Q: What does PBEsol give for Sr2MgS3 (space group P-3m1, No. 164)?
A: The θ_D from the mean sound velocity is 358.3 K.

Task: estimate the r2SCAN+D3(BJ) result for SnBr2I2 (space group C2/c).
Answer: formation energy from the elements -0.85 eV atom⁻¹

Task: estimate the PBEsol result for Ga4Al4P5As3 (space group Pmm2, No. 25).
Answer: static dielectric constant 12.4

Q: What does LDA give for C4H3Cl2NS (space group P21/c)?
A: The electron band mass is 1.78 m0.